## [Ge(C<sub>6</sub>H<sub>5</sub>O<sub>3</sub>)(OH)<sub>5</sub>]²⁻(aq), octahedral, singlet, ligand bound by 1 phenolic O; ligand, in any protonation state: maltolate
ωB97M-V/SMD//B3LYP-D4 with no outer waters results
IAO net charge q(Ge): 1.64 e
intrinsic atomic orbital charge on the maltolate ligand: -0.64 e
IAO group charge averaged over the hydroxide ligands: -0.60 e
IAO charge on the most positive H: 0.372 e